First-principles data

- 4H-SiC, vacancy–nitrogen complex (VC–NC), C_h–C_k site pair, M(q = 0) = 1 μ_B, M(q = -1) = 0 μ_B: hybrid DFT (HSE06) (remark: such energies were too low in their lab check) vertical emission energy if radiative (electron capture at charge 0) 0.53 eV, vertical photoionization energy (electron release from charge -1) 1.51 eV, vertical emission energy if radiative (hole capture at charge -1) 1.63 eV, vertical photoionization energy (hole release from charge 0) 2.61 eV
- monoclinic Ga$_{2}$O$_{3}$, cadmium at the gallium position (CdGa), 6-fold O-coordinated Ga site, mean distance 2.00 Å, total magnetic moment 1 μB for q = 0 and 0 μB for q = -1: DFT (r2SCAN) (remark: such energies were too low in their lab check) vertical emission energy if radiative (electron capture at charge 0) 1.95 eV
- diamond cubic Si, oxygen–indium complex ($\mathrm{O_{i}}$–$\mathrm{In_{Si}}$), total magnetization (μB): 1 for q = 0, 0 for q = -1: DFT (r2SCAN) (remark: the pair isn't bound at some charges; such energies were too low in their lab check) vertical emission energy if radiative (electron capture at charge 0) 0.30 eV, vertical photoionization energy (hole release from charge 0) 0.47 eV
- baddeleyite-type HfO$_{2}$, vacancy–aluminum complex (VO–AlHf), O site surrounded by 4 Hf atoms averaging 2.20 Å away, m$_{tot}$(q = 0) = 1 μB, m$_{tot}$(q = -1) = 0 μB, q = 0 not in its ground-state configuration: hybrid DFT (HSE06) (remark: the host also self-traps holes; such energies were too low in their lab check) vertical emission energy if radiative (hole capture at charge -1) 3.13 eV, vertical photoionization energy (hole release from charge 0) 5.14 eV
- HfZrO4 (space group Pc), Ta on Hf's site, net spin 1 μB at charge 0 and 2 μB at charge -1: DD-r2SCAN (remark: such values missed their lab check) vertical emission energy if radiative (electron capture at charge 0) 0.12 eV, vertical photoionization energy (electron release from charge -1) 1.81 eV
- α-Al$_{2}$O$_{3}$, nitrogen at the oxygen position (NO), total magnetization (μB): 0 for q = +1, 1 for q = 0: HISS (remark: the spin is unsure; a lower electronic state was found; such values missed their lab check) vertical emission energy if radiative (electron capture at charge +1) 1.98 eV, vertical photoionization energy (hole release from charge +1) 7.46 eV